With HISS, we obtain for a (100)-oriented surface of Y2Ba2Ge2O (I4/mmm, no. 139) (7.0 Å thick film) a calculated bandgap energy of 0.00 eV.
Calculations on Cu2O (Pn-3m, no. 224) with vdW-DF2 yield a calculated bandgap energy of 0.75 eV. As measured, Cu2O (Pn-3m) has a band gap of 2.1 eV (cuprite).